HgCd5MgTe7 (No. 1), neutral point defect Hg_Cd (site 2 of 5), 28-atom cell / HISS / calculated widest band gap in the vicinity of the Fermi level: 1.645 eV / calculated ε(lowest unoccupied) − ε(highest occupied): 1.645 eV
ScCoGe, (10-10) film, about 11 Å thick (on the ordered crystal's own axes), with Y for the outermost Sc / DFT-LDA / work function: 3.00 eV
rock-salt InTe, point defect Ir_In, 1 in 16 / HSE06 hybrid DFT (remark: doubtful: it includes the strain energy of another functional's geometry) / substitution energy: 0.37 eV
Cs2RuCl5Br (I4mm), neutral Ru vacancy, 36-atom cell / SCAN+rVV10 / average DOS within approximately ±0.4 eV of the Fermi level: 0.276 states/eV per atom / degree of spin polarisation around E_F: -81.68 % / net spin magnetisation per cell: 6 Bohr magnetons / highest spin magnetic moment among all atomic sites: 1.500 Bohr magnetons
SnTiPb2O6 (No. 107) / PBEsol+U (remark: doubtful: it includes the strain energy of another functional's geometry) / enthalpy of mixing ΔH_mix from the P4mm end members PbTiO3 and PbSnO3: 0.733 meV/atom
ordered Si0.5Ge0.25Sn0.25 (No. 25), neutral point defect Sn_Si (site 2 of 4), 32-atom cell, from the pure elements / HSE06 hybrid DFT (remark: doubtful: it includes the strain energy of another functional's geometry) / E_f: 0.18 eV
YWN3 (Cmcm), (001) surface, 6.0 Å film / r2SCAN+rVV10+SOC / CBM depth below vacuum: 4.10 eV
SnZn3Ca4 (No. 166), (10-10)-oriented surface, 6.0 Å film / r2SCAN meta-GGA / work function: 2.92 eV
VHfGe (No. 129), (100)-oriented surface, 3.7 Å film / rev-vdW-DF2 / average DOS within approximately ±0.2 eV of the Fermi level: 1.221 states/eV per atom
Fr2MgH4 (I4/mmm) / HSE06 hybrid DFT / calculated widest band gap in the vicinity of the Fermi level: 3.643 eV / calculated ε(lowest unoccupied) − ε(highest occupied): 3.643 eV
Heusler GaNi2Ta, (110)-oriented surface, 8.4 Å film / r2SCAN meta-GGA / surface energy per unit area: 2.10 J/m2
AlTi3B4 (No. 47) / GGA-PBEsol / average DOS within approximately ±0.4 eV of the Fermi level: 0.452 states/eV per atom
MoVAs4 (No. 8), (010)-oriented surface, 6.5 Å film / BEEF-vdW / average DOS within approximately ±0.2 eV of the Fermi level: 0.450 states/eV per atom
PtHfS4 (No. 164), neutral point defect S_Pt, 24-atom cell, from the pure elements / rev-vdW-DF2 / E_f: 2.34 eV
LaRhGeO (P4/nmm), (100) surface, 4.1 Å film / GGA-PBEsol (remark: doubtful: the k-mesh, or the interpolation on it, may be too coarse) / average DOS within approximately ±0.2 eV of the Fermi level: 0.140 states/eV per atom
ordered V3W0.5Mo0.5 (No. 123), neutral point defect Vac_V (site 3 of 3), 32-atom cell / r2SCAN meta-GGA / mean outward NN displacement Δr around the defect: -0.116 Å / displacement d_max of the most displaced host atom: 0.124 Å
Mo6Cr7 (R-3m), (10-11) surface, 8.2 Å film / HSE06 hybrid DFT (remark: doubtful: it includes the strain energy of another functional's geometry) / surface energy per unit area: 3.25 J/m2
TlRbI2 (No. 160) / vdW-DF-cx / harmonic mean of the directional hole effective masses: 1.822 m_e
RhMg4Ca (No. 51), neutral point defect Mg_Rh, 24-atom cell, from the pure elements / r2SCAN+SOC (remark: doubtful: it includes the strain energy of another functional's geometry) / E_f: 2.14 eV
MoHf3C4 (No. 2), point defect Si_C (next to 5 Hf and 1 Mo), 1 in 16 / MS-PBEl (remark: doubtful: it includes the strain energy of another functional's geometry) / substitution energy: 3.37 eV
WRu2Si (P4/mmm), (110) surface, 4.0 Å film / PBEsol+DMFT / maximum long-time d-shell magnetic moment in the paramagnetic phase: 0.166 Bohr magnetons / maximum short-time (τ = 0) d-shell moment: 1.508 Bohr magnetons / QP mass enhancement: 1.141
Rh3Sn (P63/mmc), (10-10) surface, 9.6 Å film / r2SCAN+SOC / work function: 4.67 eV
InAg2Tm (No. 225) / r2SCAN+SOC / average DOS within approximately ±0.2 eV of the Fermi level: 1.236 states/eV per atom / highest spin magnetic moment among all atomic sites: 1.408 Bohr magnetons / max. abs. orbital moment on a single atom: 1.168 Bohr magnetons
BiRaO2I (No. 63) / HSE06 hybrid DFT / calculated min. direct gap: 4.103 eV
CoCaNaH6 (No. 216) / GGA-PBEsol / static k value: 9.1
ordered PbS0.5Te0.5 (No. 166), neutral point defect Pb_S, 32-atom cell / HSE06 hybrid DFT / calculated widest band gap in the vicinity of the Fermi level: 0.234 eV / calculated ε(lowest unoccupied) − ε(highest occupied): 0.000 eV
ZnCd3S3Te (No. 8) / HISS / electron effective mass: 0.18 m_e
AuAgSn4 (C2/m) / r2SCAN meta-GGA / average DOS within approximately ±0.4 eV of the Fermi level: 0.410 states/eV per atom
CdRb2O2 (No. 60) / r2SCAN meta-GGA / V/N: 21.3 Å3/atom
Ti3Zr3GeSi2 (No. 157), neutral point defect V_Ti, 27-atom cell, from the pure elements / r2SCAN meta-GGA / E_f: 2.87 eV
ZnNiRhHf (No. 119), (100)-oriented surface, 6.0 Å film / HSE06 hybrid DFT / average DOS within approximately ±0.2 eV of the Fermi level: 0.474 states/eV per atom
Al2In3N3P2 (No. 8), point defect Zn_In (site 2 of 3), 1 in 9 / WC / calculated ε(lowest unoccupied) − ε(highest occupied): 0.000 eV